Computed values

Sc6ZrN7 (space group R-3m, #166) / r²SCAN / crystal density 4.75 g/cm3 / energy relative to the most stable decomposition products 17 meV/atom / cohesive energy 6.69 eV atom⁻¹ / N(EF) 0.11 per eV per atom
spinel ZnGa2O4 (space group Fd-3m, #227), element: Ga / r2SCAN-L / average σ_iso(⁷¹Ga) 1667 ppm / intersite spread of gallium-71 nuclear shielding constants 0 ppm
SnSb4As3 (space group R3m, #160) / r²SCAN / volume per atom 28.3 Å3/atom
KAlSb4 (space group Pnma), (103) surface / r2SCAN+rVV10 (remark: perhaps lowered by a distortion) / surface energy 0.56 J/m2
AlMoReO6 (space group P42nm) / r²SCAN / total magnetic moment per atom 0.00 μB/atom
In3AlP4 (space group P-43m, #215) / B3LYP (remark: without LO-TO splitting) / highest-frequency Γ mode without LO–TO splitting 377 1/cm
LuCu (space group Pm-3m, #221) / GGA-PBEsol / B0 89 GPa
GdMgRuB6 (space group Pmma) / r²SCAN / modulus of elasticity in shear 174 GPa / tensile modulus 406 GPa
NaSc3S4 (01-15) surface (space group R-3m, #166) / r2SCAN+rVV10 / work function 2.91 eV
Na2ScIn3Te6 (space group R-3m, #166) / r2SCAN+rVV10 / volume per atom 29.3 Å3/atom
CdInPS (space group Pmn21, #31) / HSE / total magnetic moment per atom 0.00 μB/atom
Ca2AgNi2V3O12 (space group I41/acd) / r2SCAN+U (remark: the magnetic order is undecided) / total magnetic moment per atom 0.00 μB/atom
Ca3GaN (111) surface (space group Pm-3m, #221) / r²SCAN / work function 3.46 eV
Mo2B (space group Fddd), (011) surface / r²SCAN / work function 3.96 eV
Cu2MgPtO4 (space group P2/m, #10) / r2SCAN+U / theoretical Eg 0.86 eV
Ra4Ba2Hf5TiO18 (space group P-3m1, #164) / r²SCAN / heat of formation -3.55 eV atom⁻¹